Simulation summary

r²SCAN+rVV10 predicts that Sr4NTe2 in I4/mmm has an unscreened intraband plasma energy of 2.56 eV, a minimum unscreened plasma energy over polarizations of 1.41 eV, a first (lowest) plasmon energy of 1.65 eV, a width Δ(ħω) of the transparency band above the plasmon of 0.00 eV, a percentage of solar radiation absorbed by an opaque slab of 70 % and a VLT (10 nm film) of 87 %. DFT-r2SCAN predicts that Hf2ZrRh in P4/mmm has an incompressibility of 129 GPa. r²SCAN+U predicts that CuMgMn3O8 in C2/m has a net magnetization of 0.66 T. DFT-r2SCAN gives Ti5In4Ga in P4/mmm a 11 component of the elastic stiffness tensor in Voigt notation of 195 GPa, a 12 component of the elastic stiffness tensor in Voigt notation of 51.7 GPa, a 13 component of the elastic stiffness tensor in Voigt notation of 65.6 GPa, a 33 component of the elastic stiffness tensor in Voigt notation of 156 GPa, a 44 component of the elastic stiffness tensor in Voigt notation of 81.1 GPa and a 66 component of the elastic stiffness tensor in Voigt notation of 38.5 GPa. r²SCAN+U gives KCu2H3S2O10 in C2/m an electron occupation of the 3p subshell per potassium atom of 6.0, a DOS-weighted average of E − E_VBM over occupied K 3p states of -10.66 eV, an electron occupation of the 3d subshell per copper atom of 9.2, a DOS-weighted average of E − E_VBM over occupied Cu 3d states of -3.17 eV, an electron occupation of the 1s subshell per hydrogen atom of 0.3 and a DOS-weighted average of E − E_VBM over occupied H 1s states of -7.27 eV. DFT-r2SCAN gives Li3LaSe3 in R-3 a closest Li–Se contact distance of 2.59 Å and a closest La–Se contact distance of 3.00 Å. DFT-r2SCAN gives Cs5IO6 in C2/m an effective mass of electrons of 0.48 m_0. DFT-r2SCAN predicts that Zr2ZnAs in P21/m has a ΔEf of -0.85 eV per atom. DFT-r2SCAN gives SrPdRhO6 in P312 a bulk modulus divided by modulus of rigidity of 2.49, a speed of longitudinal sound waves of 5.43 km s⁻¹, a shear wave velocity of 2.77 km s⁻¹, an average acoustic velocity of 3.11 km s⁻¹, a Debye temperature TD of 386 K and an amorphous limit of the lattice thermal conductivity of 1.1 W/mK. r²SCAN+rVV10 predicts that Tl3UGe2Se6 in C2/m has a ΔEf of -0.66 eV per atom. r²SCAN+rVV10 gives PtS2 in R-3m an incompressibility of 49 GPa. r²SCAN+rVV10 predicts that Sc(NO3)3 in P21/c has a Bader volume averaged over Sc sites of 8.5 Å^3, a Bader volume averaged over N sites of 5.5 Å^3 and a Bader volume averaged over O sites of 13.3 Å^3. DFT-r2SCAN gives ZnCrTeO6 in P-31c an average chromium spin moment with its induced spin polarisation included of 2 Bohr magnetons. DFT-r2SCAN gives Mg3Pt4Ge4 in Immm a Pt 5d PDOS at EF (states/eV/Pt atom) of 0.18, a Ge 4s PDOS at EF (states/eV/Ge atom) of 0.072 and a Ge 4p PDOS at EF (states/eV/Ge atom) of 0.31. r²SCAN+rVV10 predicts that Au2BiTe in R-3m has a calculated band gap including spin-orbit coupling of 0.00 eV. DFT-HSE06 gives Ba2Cu(OH)6 in P21/c a largest magnitude of the magnetisation integrated over one Cu-centred atomic sphere of 0.74 Bohr magnetons. DFT-r2SCAN predicts that Ba4Cu3In in Pmm2 has a reflectivity for light of wavelength 450 nm of 38 %, a reflectivity for light of wavelength 550 nm of 53 %, a reflectivity for light of wavelength 633 nm of 58 % and a reflectivity for light of wavelength 650 nm of 58 %. DFT-r2SCAN gives ZrCoSi in Cmcm a closest Co–Si contact distance of 2.33 Å and a closest Zr–Si contact distance of 2.73 Å. r²SCAN+rVV10 predicts that KSrBeCl5 in C2/c has a mean atomic volume of 28.5 Å³ per atom. r²SCAN shifted to the HSE06 gap gives BaGd2O4 in Pnma a refractive index along the a axis at 589 nm of 2.02, an index of refraction along b at a wavelength of 589 nm of 2.05 and a refractive index at 589 nm for light polarized along c of 2.03. DFT-r2SCAN predicts that YScCr2B8 in Pmc21 has a 44 component of the elastic stiffness tensor in Voigt notation of 244 GPa, a 55 component of the elastic stiffness tensor in Voigt notation of 206 GPa and a 66 component of the elastic stiffness tensor in Voigt notation of 206 GPa. r²SCAN+U+rVV10 shifted to the HSE06 gap gives HgFeBrF4 in C2/m a zero-frequency electronic refractive index of 1.76, an optical dielectric constant of 3.09, a real part of the complex refractive index at 589 nm of 1.81, a birefringence Δn at long wavelengths of 0.224, a birefringence value (Δn) at λ = 589 nm of 0.268 and a V-number of 17. DFT-r2SCAN gives LuO(OH) in P21/m a Bader volume averaged over Lu sites of 11.8 Å^3, a Bader volume averaged over O sites of 13.6 Å^3 and a Bader volume averaged over H sites of 2.3 Å^3. DFT-r2SCAN predicts that SrAu2Sn in Pnma has an unscreened intraband plasma energy of 3.17 eV, a minimum unscreened plasma energy over polarizations of 2.69 eV, a first (lowest) plasmon energy of 11.23 eV, a −ε1/ε2 at 633 nm of 0.27, a percentage of solar radiation absorbed by an opaque slab of 41 % and a VLT (10 nm film) of 25 %.